Simulation summary

The point defect Se$_{\mathrm{N}}$ in hexagonal HfN (P6$_{3}$/mmc) (1 of 24 replaced) was studied in r2SCAN-L, where its electronic density of states near the Fermi level (within about 0.4 eV) equals 0.259 states/eV per atom.
A (110)-oriented surface of tetragonal TiRu$_{5}$Si$_{4}$ (P4/mmm) (6.2 Å thick layer) was studied in HSE06, where its theoretical E$_{g}$ equals 0.0 eV.
The point defect Cd$_{\mathrm{In}}$ (site 2 of 3) in monoclinic In$_{3}$Ga$_{3}$AlSb$_{7}$ (Cm) (1 of 9 replaced) was studied in r2SCAN, where its theoretical largest energy gap near the Fermi level equals 0.323 eV and its theoretical gap between the highest occupied and lowest unoccupied levels equals 0.000 eV.
Within r2SCAN, hexagonal SrPdSn (P-62m) is found to have an electronic density of states near the Fermi level (within about 0.4 eV) of 0.438 states/eV per atom.